DFT-PBEsol predicts that the (110) surface of RuCuZn₂ (space group Fm3̄m, cubic) (4.2 Å thick film) has a calculated bandgap energy of 0.00 eV.
DFT-PBEsol gives a (001)-oriented slab of ordered Sc₀.₆Ga₀.₄N (~8 Å thick ({110} of the parent cubic lattice), outermost N replaced by As) a calculated bandgap energy of 0.00 eV.
v2-sregTM predicts that Ag₃Cd₂BiO₆ (space group C2/m, monoclinic) has a calculated bandgap energy of 0.00 eV.
v2-sregTM predicts that the (101̄0) surface of V₂W (space group P3̄m1, trigonal) (14.7 Å thick film) has a calculated bandgap energy of 0.00 eV.
HSE12s+SOC gives SrPd₂In (space group R3̄m, rhombohedral) a calculated bandgap energy of 0.00 eV.
hybrid DFT (HSE06) gives ordered Ba₁.₅Sr₀.₅CaTcO₆ (space group P4̄, tetragonal) (remark: doubtful: the run may have ended in a false, metastable or unconverged electronic or spin state) a calculated bandgap energy of 0.00 eV.
HSE12s predicts that CrRh₅ (space group P6̄2m, hexagonal) has a calculated bandgap energy of 0.00 eV.
HSE06+D3(BJ) predicts that a nanosheet of ZrV₂Te₆ (space group C2/m, monoclinic) (2 layers thick) has a calculated bandgap energy of 0.00 eV.
DFT (LDA) predicts that the (101) surface of ZrNb₂N (space group P4/nmm, tetragonal) (9.4 Å thick film) has a calculated bandgap energy of 0.00 eV.
HSE12s gives Ti₃Ni₃Ge₂Si (space group P6̄2m, hexagonal) a calculated bandgap energy of 0.00 eV.
DFT-PBEsol gives a (010)-oriented slab of Sc₃RhGaAl₂Sn₂ (approximately 12 Å in thickness, {10-10}-oriented in the parent hexagonal frame, hafnium in place of the outermost scandium) a calculated bandgap energy of 0.00 eV.
hybrid DFT (HSE06) predicts that the (100) surface of AgZnPS4 (space group I-4) (8.5 Å film) has a calculated bandgap energy of 3.58 eV. In experiments on bulk AgZnPS4 (phase not stated), the band gap is 2.76 eV.
TM gives the (110) surface of Ba₃Au (space group Cmcm, orthorhombic) (4.2 Å thick film) a calculated bandgap energy of 0.00 eV.
HISS predicts that the (010) surface of FrHPo (space group Amm2) (6.2 Å film) has a calculated bandgap energy of 0.59 eV.
HSE06+D3 predicts that Sb₂OSSe (space group C2/m, monoclinic) has a calculated bandgap energy of 1.63 eV.
DFT-PBEsol gives a (010)-oriented slab of Pt₅In (~8 Å thick ({110} of the parent cubic lattice), outermost Pt replaced by Rh) a calculated bandgap energy of 0.00 eV.
DFT (r2SCAN) predicts that the (110) surface of Ti₄RuPd (space group P4/mmm, tetragonal) (6.5 Å thick film) has a calculated bandgap energy of 0.00 eV.
hybrid DFT (HSE06) gives the (001) surface of CsAgBr₂ (space group P4/nmm, tetragonal) (10.1 Å thick film) a calculated bandgap energy of 3.24 eV.
r2SCAN+D3(BJ)-ATM gives the (110) surface of WPd₂Ag (space group P4/mmm, tetragonal) (5.9 Å thick film) a calculated bandgap energy of 0.00 eV.
DFT (r2SCAN) gives the (112̄0) surface of PdNi (space group P3m1, trigonal) (4.0 Å thick film) a calculated bandgap energy of 0.00 eV.
hybrid DFT (HSE06) gives the (100) surface of LaAuAgGe₂ (space group I4̄m2, tetragonal) (4.4 Å thick film) a calculated bandgap energy of 0.00 eV.
BEEF-vdW predicts that Cd₄OS₃ (space group Pmn2₁, orthorhombic) has a calculated bandgap energy of 0.74 eV.
hybrid DFT (HSE06) predicts that the (110) surface of MnRhCoGa (space group F4̄3m, cubic) (8.2 Å thick film) has a calculated bandgap energy of 0.00 eV.
rMS-RPBEl predicts that the (112̄0) surface of Zr₄GeC₂S (space group P6̄m2, hexagonal) (8.4 Å thick film) has a calculated bandgap energy of 0.00 eV.
HSE06+D3(BJ) predicts that ordered Zr₀.₅Ti₀.₅Se₂ (space group P2/m, monoclinic) has a calculated bandgap energy of 0.42 eV.
SCAN gives rock-salt HgPo a calculated bandgap energy of 0.00 eV.
DFT (r2SCAN) predicts that a (101̄0)-oriented slab of MgIn₂As₂ (thickness t ≈ 10 Å (ordered-cell indices), Ga substitution at the outermost In sites) has a calculated bandgap energy of 0.00 eV.
r2SCAN+rVV10 predicts that the (110) surface of Ni₄AgAl₅ (space group P4/mmm, tetragonal) (4.1 Å thick film) has a calculated bandgap energy of 0.00 eV.
hybrid DFT (HSE06) predicts that the (010) surface of PtNiCu₃ (space group Imm2, orthorhombic) (7.0 Å thick film) has a calculated bandgap energy of 0.00 eV.
DFT-PBEsol gives Pt3Ag5 (space group Cmmm) a calculated bandgap energy of 0.00 eV.
hybrid DFT (HSE06) gives the (100) surface of TiNi3Al4 (space group I4/mmm) (7.7 Å film) a calculated bandgap energy of 0.00 eV.
hybrid DFT (HSE06) gives L12 Pd3Fe (space group Pm-3m) a calculated bandgap energy of 0.00 eV. In the lab, it shows a band gap of 0 eV (a metal, no gap).